Compound, Symmetry, Theory, Result
manganese dichloride, "Fd-3m, #227", r2SCAN+U+rVV10, volume per atom 23.2 Å³/atom
N4NbZr3, "Pm-3m, #221", r2SCAN meta-GGA, shear modulus G 156 GPa; Young's modulus 393 GPa
iridium, -, r2SCAN meta-GGA, heat of formation 0.00 eV per atom
Al5SiZn, "R3m, #160", r2SCAN meta-GGA, volumetric mass density 3.51 g/cm³; energy above the lowest-energy combination of other phases 102 meV/atom; energy of cohesion 3.34 eV per atom; density of states at the Fermi level 0.35 per eV per atom